Calculated properties

Al1 Au1 (space group #11) | r2SCAN + spin-orbit coupling + Boltzmann transport (remark: the same calculation in r2SCAN missed its lab check) | electron–phonon-limited resistivity ρ$_{xx}$(673 K) along a 50.1 μΩ-cm | yy component of the phonon-limited resistivity tensor at T = 673 K, b direction 39.1 μΩ-cm | phonon-limited resistivity at 673 K, zz component 21.5 μΩ-cm | electron–phonon-limited resistivity ρ$_{xz}$(673 K) 1.77 μΩ-cm | directionally averaged electron-phonon resistivity at 673 K 32.5 μΩ-cm
4H-silicon carbide, oxygen at an interstitial site ($\mathrm{O_{i}}$), 4H polytype, charge 0, Cs symmetry, atom: the defect's O, with 1 C and 2 Si as neighbours | r2SCAN | maximum eigenvalue of the atom's 3×3 on-site Hessian block (all other atoms frozen) 64.8 eV/Å² | middle eigenvalue of the on-site force-constant matrix with all other atoms held fixed 14.6 eV/Å² | smallest eigenvalue of the on-site force-constant matrix with all other atoms held fixed 3.34 eV/Å²
the gas-phase dissociative electron attachment e⁻ + Rh(CO)3(NO) → Rh(CO)2(NO)⁻ + CO | ωB97M-V//ωB97X-D3(BJ) (remark: not checked against measurements; the double hybrid and the other functionals disagree) | thermodynamic threshold energy at 0 K -1.05 eV
reaction Hf(Cp)* → Hf(cyclo[CCHCHCHCH])* + H* on Si-terminated HfSi(210) (axes b < c < a) | optB88-vdW//rev-vdW-DF2 (remark: this method puts whole depositions too far uphill) | energy change of the surface reaction, each species adsorbed on its own 0.44 eV